Calculated properties

Task: estimate the scalar-relativistic r2SCAN result for an isolated pair of neutral Ne and Os atoms (lowest electronic state found, positive if the Os end is positive).
Answer: dipole moment (0.6 Å apart) -1.39 D, dipole moment (0.7 Å apart) -1.13 D, dipole moment (0.8 Å apart) -1.74 D, dipole moment (0.9 Å apart) -3.46 D, dipole moment (1 Å apart) -4.31 D and dipole moment (1.1 Å apart) -3.82 D

Task: estimate the ωB97M-V without VV10//ωB97X-D3(BJ) result for gaseous RuHCl3 (name: trichlorohydridoruthenium) (remark: a ground state's spin is unsure).
Answer: dipole moment 0.06 D